DFT results

reaction Ru(cod)(CO)3* → Ru(cyclo[CCH2CH2CHCHCH2CH2CH])(CO)3* + H* on Ru(0001), cod: 1,5-cyclooctadiene by RPBE//rev-vdW-DF2 -> E_TS − E(gas-phase reactant) -0.66 eV
PtSi(011) surface reaction SiH₃OC(CH₃)(CHC(CH₃)(O)) → SiH₂OC(CH₃)(CHC(CH₃)(O)) + H (all species adsorbed, Si termination, axes b < a < c) by optB88-vdW//rev-vdW-DF2 (remark: the same calculation in rev-vdW-DF2 missed its lab check) -> E_TS − E(gas-phase reactant) -2.12 eV
MoO₂Cl₂(ads) → MoO₂Cl(ads) + Cl(ads) on tetragonal MoSi₂(112) (Si termination, Si precoverage 16.9 nm⁻²), cell cross-section 1.24 nm^2 by r2SCAN+rVV10//rev-vdW-DF2 (remark: the same calculation in rev-vdW-DF2 missed its lab check on clean surfaces' barriers; the layer has a lower arrangement that the search missed; the surface itself rearranges; counts from the reactant's rearranged layer) -> E_TS − E(gas-phase reactant) -2.42 eV, change in transition-state energy from the clean surface, with both energies relative to the gas 0.84 eV
reaction Mo(N(CH3)2)4* → Mo(N(CH3)2)3* + N(CH3)2* on Mo(110) precovered with 3.4 N(CH3)2 per nm², cell cross-section 1.75 nm^2 by RPBE//rev-vdW-DF2 -> E_TS − E(gas-phase reactant) 4.43 eV, change in transition-state energy from the clean surface, with both energies relative to the gas 4.95 eV
reaction Ni(iPr-dad)2* → Ni(iPr-dad)* + iPr-dad* on Ni-terminated δ-Ni2Si(100) (axes b < a < c), iPr-dad: 1,4-diisopropyl-1,4-diazabutadiene by r2SCAN+rVV10//rev-vdW-DF2 (remark: the same calculation in rev-vdW-DF2 missed its lab check) -> E_TS − E(gas-phase reactant) -1.75 eV
the reaction [CH3][N]1[SiH]2[N]([CH3])[C]12[CH3]* → cyclo[C(CH3)N(CH3)SiHN(CH3)]* on Ir(111) by rev-vdW-DF2 (remark: this method missed its lab check; it probably has a faster way to split; further bonds break past the saddle) -> E_TS − E(gas-phase reactant) -3.64 eV
CH₃CH₂CH₃(ads) → CH₃CH₂CH₂(ads) + H(ads) on Al₃Sc(111) with mixed Al/Sc termination by RPBE//rev-vdW-DF2 -> E_TS − E(gas-phase reactant) 1.77 eV
reaction Rh(cod)(Cp)* → Rh(cod)* + (Cp)* on Rh(111) precovered with 10.2 H per nm², 1.57 nm² cell, cod: 1,5-cyclooctadiene by optB88-vdW//rev-vdW-DF2 (remark: the same calculation in rev-vdW-DF2 missed its lab check on clean surfaces' barriers; any barrier to entering the layer is left out; the saddle is mainly another motion than the bond's breaking) -> E_TS − E(gas-phase reactant) -0.64 eV
surface step SiI₃OC(CH₃)(CHC(CH₃)(O))* → acac* + SiI₃* on the Ni/Si-terminated NiSi(111) surface, acac: acetylacetonate by rev-vdW-DF2 (remark: this method missed its lab check; only an estimate, as no saddle converged) -> E_TS − E(gas-phase reactant) -1.85 eV
the reaction cyclo[CH2CH2CH2CH2CH2]* → cyclo[CH2CH2CH2CH2CH]* + H* on Al-terminated γ-TiAl(110) by RPBE//rev-vdW-DF2 -> E_TS − E(gas-phase reactant) 1.89 eV
reaction Al(CH3CH(CH2)CH3)2(Me-amd)* → Al(CH3CH(CH2)CH3)2* + Me-amd* on Al-terminated θ-CuAl2(001), Me-amd: N,N'-dimethylacetamidinate by RPBE//rev-vdW-DF2 (remark: the path may rise further; only an estimate, as no saddle converged) -> E_TS − E(gas-phase reactant) 1.16 eV
Al(iPr-amd)Cl₂* → AlCl₂* + iPr-amd* on Al/Co-terminated CoAl(110), iPr-amd: N,N'-diisopropylacetamidinate by RPBE//rev-vdW-DF2 -> E_TS − E(gas-phase reactant) 1.06 eV
reaction CO2* → CO* + O* on Al/Ni-terminated NiAl(110) precovered with 4.3 CO per nm², cell cross-section 0.94 nm^2 by optB88-vdW//rev-vdW-DF2 (remark: the same calculation in rev-vdW-DF2 missed its lab check on clean surfaces' barriers; any barrier to entering the layer is left out; the saddle is mainly another motion than the bond's breaking) -> E_TS − E(gas-phase reactant) -0.31 eV
AlH(CH₃)Cl(ads) → AlH(CH₃)(ads) + Cl(ads) on IrAl(110) with mixed Al/Ir termination by optB88-vdW//rev-vdW-DF2 (remark: the same calculation in rev-vdW-DF2 missed its lab check; the top lies below the separated reactants or products) -> E_TS − E(gas-phase reactant) -2.68 eV
dissociation of adsorbed SiH₃Cl into SiH₃* and Cl* on Si-terminated C54 TiSi₂(111) by r2SCAN+rVV10//rev-vdW-DF2 (remark: the same calculation in rev-vdW-DF2 missed its lab check) -> E_TS − E(gas-phase reactant) -0.06 eV
CH₃CH₂CH₃* -> CH₃CH₂CH₂* + H* on RhSi(011) with the MnP structure, Si-terminated, in the b < a < c setting by RPBE//rev-vdW-DF2 -> E_TS − E(gas-phase reactant) 1.55 eV
dissociation of adsorbed SiCl₃N(CH₃)₂ into adsorbed N(CH₃)₂ and SiCl₃ on the Si-terminated NiSi₂(111) surface by RPBE//rev-vdW-DF2 (remark: only an estimate, as no saddle converged; further bonds break past the saddle) -> E_TS − E(gas-phase reactant) 1.58 eV
the reaction SiI3N(C(CH3)(NCH3))(CH3)* → SiI2N(C(CH3)(NCH3))(CH3)* + I* on Si-terminated CoSi2(111) by RPBE//rev-vdW-DF2 -> E_TS − E(gas-phase reactant) 1.26 eV
Al(acac)Cl₂* → Al(acac)Cl* + Cl* on the Al/Rh-terminated RhAl(110) surface, acac: acetylacetonate by RPBE//rev-vdW-DF2 -> E_TS − E(gas-phase reactant) 1.10 eV